Computed values

We ran r2SCAN on a substrate-free layer, 1.24 nm thick, parallel to the (100) plane of CoSi$_2$ (Fm$\bar{3}$m, no. 225) (ordered array of 7.1 chlorine adatoms per nm² on the upper face of 9 atomic layers ending in silicon on both sides) and found that its Cl height above the topmost atom of the film is 2.04 Å and its shortest Cl–Si adsorbate–substrate distance is 2.09 Å.

We ran r²SCAN+rVV10 on the reaction Al-N + H2O → Al-OH + H-N of one molecule with one Al-N bond in amorphous Al3O3N (at one 1.88 Å bond picked for a low product, with the attacked Al bonded to 4 O and 1 N, and the leaving N to 4 Al at angles of 89°, 109° and 110° to the bond, in the product) (remark: a learned potential made the glass; other bonds change too; the molecule splits at another bond first; the attacked bond doesn't fully break) and found that its distance of the departing nitrogen atom from the attacked aluminum atom is 1.99 Å, its Al···O separation of the attacked centre and the guest molecule's O is 1.98 Å, its r(O_mol···H_transferred) is 2.84 Å and its d(N_leaving–H_transferred) is 1.03 Å.